[rev-vdW-DF2] OOH adsorbed on Ru(0001) precovered with 2.9 PF3 per nm², 1.02 nm² cell (remark: this method missed its lab check on clean surfaces; an adsorbed state may be short-lived): formation energy (against H2O(g) and H2(g)) = 2.60 eV
[rev-vdW-DF2] adsorbed H atom on CO-precovered Rh(211), CO precoverage 5.6 × 10¹⁴ cm⁻², 1.07 nm² cell (remark: this method missed its lab check on clean surfaces): formation energy (against H2(g)) = -0.45 eV, change in adsorption energy from the clean surface (positive if weaker) = 0.11 eV
[r2SCAN+rVV10//rev-vdW-DF2] Ir(CH2CHCHCH)Cp adsorbed on Ir(100) (remark: the same calculation in rev-vdW-DF2 missed its lab check): formation energy (against Ir(s), CH4(g) and H2(g)) = 7.45 eV
[r2SCAN+rVV10//rev-vdW-DF2] Al(N(CH3)3) adsorbed on Al-terminated D023-ZrAl3(110) (remark: the same calculation in rev-vdW-DF2 missed its lab check): formation energy (against Al(s), CH4(g), NH3(g) and H2(g)) = 2.03 eV